Simulation summary

| crystal | symmetry | case | method | result |
|---|---|---|---|---|
| sodium iron chromium oxide (NaFeCrO5) | No. 15 | transition: Néel | r2SCAN linear response | mean-field Néel temperature by linear response 943 K; Curie-Weiss temperature by linear response -885 K; magnon bandwidth by linear response 112 meV; magnon speed by linear response 57.1 km/s |
| cobalt iron fluoride (CoFeF6) | No. 14 | transition: Néel | r2SCAN linear response, mean field | mean-field Néel temperature by linear response 593 K |